[HSE] (01-1) Nb2Se9 surface (No. 2), 3 Se termination above 2 Se, from the bulk band edges: ionization energy = 5.30 eV
[r2SCAN+rVV10] SrCa2P2 (P-3m1), (10-11) surface, ending in Ca over P, from the bulk band edges: ionization energy = 3.42 eV
[r2SCAN+rVV10] (001) C22H20CuN4O6 surface (No. 2), H (out of CH) termination above O, H, CN (out of C2N), C, H, C, C (out of C2N), H, C (out of CH) and H, from the bulk band edges: ionization energy = 6.36 eV
[HSE] (100) In3TlS5 surface (No. 12), TlS termination above In, from the bulk band edges: ionization energy = 6.52 eV
[HSE] In2Te5 (C2/m), (10-1) surface, ending in half a plane of Te over Te and Te, from the bulk band edges: ionization energy = 5.19 eV
[HSE] (101) CuLa3O2S3 surface (No. 62), S termination above La and S, from the bulk band edges: ionization energy = 4.93 eV
[HSE] (011) ZrNF surface (No. 14), F termination above ZrN2, from the bulk band edges: ionization energy = 5.62 eV
[HSE] (20-1) IrInBa2O6 surface (No. 12), In termination above Ba, from the bulk band edges: ionization energy = 4.61 eV
[HSE] (110) MgB2C2 surface (No. 58), B termination above C and B, from the bulk band edges: ionization energy = 4.12 eV
[HSE] (001) GaCsCl4 surface (No. 62), Cl termination above Cl and CsCl2, from the bulk band edges: ionization energy = 8.80 eV
[r²SCAN] (010) Ta2K3AsS11 surface (No. 9), a half-occupied layer of K termination above S, a half-occupied layer of K and S, from the bulk band edges: ionization energy = 4.57 eV
[HSE] MnSnF4 (P-1), (001) surface, ending in Sn over 2 F, from the bulk band edges: ionization energy = 6.29 eV
[HSE] (001) monoclinic YO2H surface, O termination above H, from the bulk band edges: ionization energy = 5.57 eV
[HSE] (11-22) NbCrBa2O6 surface (No. 194), O (out of BaO3) termination above a half-occupied layer of BaO, O, Nb, BaO2 (out of BaO3), Cr, BaO3, Cr, BaO3, Nb, O, BaO, O, Nb, BaO3 and Cr, from the bulk band edges: ionization energy = 5.55 eV
[HSE] (010) IrCoCa2O6 surface (No. 14), O termination above O, pattern: 1 of 2 that end so, from the bulk band edges: ionization energy = 6.76 eV
[HSE] BaPr2ZnO5 (I4/mcm), (101) surface, ending in half a plane of O over Pr, from the bulk band edges (remark: 4f levels left out): ionization energy = 6.11 eV
[r²SCAN] (10-10) InNiLa3S7 surface (No. 173), S termination above S and La, from the bulk band edges: ionization energy = 5.73 eV
[HSE] (114) Al3AgAs2Te2 surface (No. 115), AlAsTe termination above AgAl, from the bulk band edges: ionization energy = 5.24 eV
[HSE] NbVO5 (Pnma), (101) surface, ending in half a plane of O over Nb, from the bulk band edges: ionization energy = 9.61 eV
[r²SCAN] ZnRhF6 (R-3), (10-11) surface, ending in half a plane of Zn over F, from the bulk band edges: ionization energy = 8.14 eV
[r²SCAN] (010) wurtz-kesterite SnCoLi2S4 surface, S termination above LiCoS, from the bulk band edges: ionization energy = 5.88 eV
[r²SCAN] (101) chalcopyrite AlAgSe2 surface, Se termination above Al, from the bulk band edges: ionization energy = 6.06 eV
[r2SCAN+rVV10] (-111) BaSb2F12 surface (No. 2), F termination above a half-occupied layer of F, F, Sb, F, 2 F and Ba, from the bulk band edges: ionization energy = 10.77 eV
[HSE] (110) TbCs3F6 surface (No. 225), 2 F termination above Cs3TbF2, from the bulk band edges (remark: 4f levels left out): ionization energy = 8.29 eV
[HSE] (0001) SnInCo3S2 surface (No. 166), a half-occupied layer of In termination above S, from the bulk band edges: ionization energy = 4.69 eV
[r²SCAN] (11-22) WPdSrO6 surface (No. 149), O termination above 2 O, from the bulk band edges: ionization energy = 6.85 eV
[HSE] (011) monazite-type CrLaO4 surface, O termination above O and LaCr, from the bulk band edges: ionization energy = 6.61 eV
[HSE] (110) kesterite SnMgCu2Se4 surface, Se termination above CuMg, from the bulk band edges: ionization energy = 6.19 eV
[r2SCAN+rVV10] (101) InMgBr3 surface (No. 62), Br termination above In, from the bulk band edges: ionization energy = 6.15 eV
[r2SCAN+rVV10] (100) BaGe2S5 surface (No. 227), S termination above 2 S (out of Ge2S2), a half-occupied layer of Ba, 2 Ge (out of Ge2S2) and 4 S, from the bulk band edges: ionization energy = 7.00 eV
[HSE] Sr4Hf3SnO12 (P-1), (010) surface, ending in 2 O over Sr2HfSnO2, from the bulk band edges: ionization energy = 7.43 eV
[r2SCAN+rVV10] (110) stannite HgCu2SiTe4 surface, Te termination above 2 Cu, from the bulk band edges: ionization energy = 5.20 eV